Calculated properties

We ran hybrid DFT (HSE06) on trigonal Y3Al4Ge2 [P31m, no. 157] and found that its DOS within ~0.4 eV of EF is 0.327 states/eV per atom.

When a neutral hafnium-site vacancy (V_{Hf}) in orthorhombic Hf2TiNi4Si4 [Immm, no. 71] (33-atom host supercell) is calculated with DFT (r2SCAN), the DOS within ~0.4 eV of EF is 0.497 states/eV per atom.

When a neutral gold antisite on the silicon site (Au_{Si}) in tetragonal Au5SiSb [P4/mmm, no. 123] (28-atom host supercell) is calculated with r²SCAN-L, the DOS within ~0.4 eV of EF is 0.298 states/eV per atom.

We ran DFT (LDA) on a substitutional gold impurity at the platinum site (Au_{Pt}) in cubic CaYPt2 [Fm-3m, no. 225] (1 in every 16 substituted) and found that its DOS within ~0.4 eV of EF is 0.457 states/eV per atom.

When monoclinic MgAg2Zn6 [C2/m, no. 12] is calculated with DFT (r2SCAN), the DOS within ~0.4 eV of EF is 0.250 states/eV per atom.

We ran DFT-PBEsol on orthorhombic Mn2PtNi9 [Cmmm, no. 65] and found that its DOS within ~0.4 eV of EF is 1.343 states/eV per atom, its spin polarisation of the electronic states near the Fermi level is -12.93 % and its highest spin moment of any atom is 3.129 Bohr magnetons.

We ran HSEsol on cubic MnAl12 [Im-3, no. 204] and found that its DOS within ~0.4 eV of EF is 0.231 states/eV per atom.

We ran rVV10 on TiBr2I [Cmcm] and found that its DOS within ~0.4 eV of EF is 1.080 states/eV per atom and its highest spin moment of any atom is 0.132 Bohr magnetons.